Calculated properties

crystal; system; theory; remark; change from the bulk in the spacing between cation layers 7 and 8 (counted from the polarization's positive face) [%]
vacuum-separated HfO2 (101) slab containing 8 cation planes and constructed from the non-centrosymmetric orthorhombic structure (space group Pca2_1); c as polar axis, peroxo groups on both surfaces from 1 additional O per 36 Å² on each; r²SCAN+rVV10; "not checked against measurements; it may have no barrier to the lower form; only metastable"; -11.0